DFT results

According to SCAN, Hf5N5O2 (C2/m) (-1.5% uniaxial strain along [010], other dimensions held) has an electronic DOS in a window of about ±0.4 eV centered on the Fermi energy of 0.093 states/eV per atom.
According to SCAN, TiPt3Al8 (C222) has an electronic DOS in a window of about ±0.4 eV centered on the Fermi energy of 0.450 states/eV per atom.
At the PBEsol level, ZrGeTiSiS8 (I-4m2) (at 10 GPa) (remark: doubtful) shows an electronic DOS in a window of about ±0.4 eV centered on the Fermi energy of 0.372 states/eV per atom.
According to PBE, HfTa5C3Si3 (Cm) has an electronic DOS in a window of about ±0.4 eV centered on the Fermi energy of 0.396 states/eV per atom.
According to PBE, VTiW2O8 (Pmmm) (remark: doubtful) has an electronic DOS in a window of about ±0.4 eV centered on the Fermi energy of 0.609 states/eV per atom.
According to PBE, VW2MoS8 (P3m1) has an electronic DOS in a window of about ±0.4 eV centered on the Fermi energy of 0.144 states/eV per atom, a spin polarisation near the Fermi level of -25.01 % and a maximum local spin moment of 0.983 μ_B.
At the r²SCAN level, In9MgLa2 (P-3m1) shows an electronic DOS in a window of about ±0.4 eV centered on the Fermi energy of 0.459 states/eV per atom.
At the MS2 level, perovskite strontium cobaltite (magnetic ordering: ferromagnetic) shows an electronic DOS in a window of about ±0.4 eV centered on the Fermi energy of 0.708 states/eV per atom, a spin polarisation near the Fermi level of -76.32 % and a maximum local spin moment of 1.906 μ_B. Experiment gives SrCoO3 (cubic perovskite, Pm-3m) an ordered moment of 2.5 μB (single crystal, for Co, high-pressure synthesis).
According to r²SCAN, Mo5Ti3N8 (Pmm2) (-1.5% uniaxial strain parallel to [001]) has an electronic DOS in a window of about ±0.4 eV centered on the Fermi energy of 0.300 states/eV per atom, an E_strain of 3.701 meV atom⁻¹ and a σ_uniaxial (tensile > 0) of -7.662 GPa.
At the PBE level, Ta2ZrN3 (C2/m) (under 2.5 GPa) shows an electronic DOS in a window of about ±0.4 eV centered on the Fermi energy of 0.386 states/eV per atom.
According to optB88-vdW, NbTaTiC3 (P3m1) has an electronic DOS in a window of about ±0.4 eV centered on the Fermi energy of 0.325 states/eV per atom and a total energy with respect to the P-3m1 configuration with 33% unlike-atom pairs of -0.470 meV atom⁻¹.
At the PBEsol level, Mo5WN6 (C2/m) (+1% uniaxial strain parallel to [001]) shows an electronic DOS in a window of about ±0.4 eV centered on the Fermi energy of 0.469 states/eV per atom, an E_strain of 2.041 meV atom⁻¹ and a σ_uniaxial (tensile > 0) of 6.903 GPa.